Computed values

When As replacing Si complexed with vanadium replacing Si in 4H-silicon carbide (4H polytype, charge +1, spin 1/2, on the hexagonal site of Si and the quasi-cubic site of Si, about Cs symmetry, nucleus: V with 4 C at 1.94 to 2.02 Å, part of the defect and with the most spin) is calculated with r²SCAN on HSE06 geometries (remark: not checked against measurements), the ⁵¹V quadrupolar coupling constant is 6.30 MHz.